Task: estimate the r²SCAN+rVV10 result for TlBiTeSe (R3m).
Answer: electron mass (in the ab plane) 0.13 m_e and electron mass (along c) 0.20 m_e

Q: What does r²SCAN+rVV10 give for Rb<sub>3</sub>Sm<sub>2</sub>TmTe<sub>6</sub> (C2/m)?
A: The electron mass (along a) is 0.42 m_e, the electron mass (along b) is 0.43 m_e and the electron mass (normal to the ab plane) is 0.73 m_e.

Task: estimate the r2SCAN result for CuGaAl<sub>4</sub>Se<sub>8</sub> (P-42m).
Answer: electron mass (in the ab plane) 0.31 m_e and electron mass (along c) 0.38 m_e

Q: What does r2SCAN give for Ba<sub>2</sub>PbO<sub>3</sub> (P-1)?
A: The electron mass (at 16° from [1−10]) is 0.74 m_e, the electron mass (at 15° from [111]) is 0.96 m_e and the electron mass (at 8° from [01−1]) is 2.1 m_e.

Q: What does r2SCAN give for La<sub>2</sub>NpO<sub>6</sub> (C2/m)?
A: The electron mass (along a) is 6.5 m_e and the electron mass (along b) is 9.4 m_e.

Q: What does r²SCAN+rVV10 give for Tl<sub>3</sub>PmAc<sub>2</sub>S<sub>6</sub> (C2/m)?
A: The electron mass (at 2° from a) is 0.74 m_e, the electron mass (along b) is 1.2 m_e and the electron mass (at 2° from the normal to the ab plane) is 2.1 m_e.

Q: What does r²SCAN+U give for vanadium(IV) oxide (VO<sub>2</sub>) (P2<sub>1</sub>/c)?
A: The electron mass (at 14° from [101]) is 1.9 m_e, the electron mass (along b) is 4.7 m_e and the electron mass (at 14° from [10−1]) is 16 m_e.

Task: estimate the r2SCAN result for Li2BaPa2O7 (I4/mmm).
Answer: electron mass (in the ab plane) 11 m_e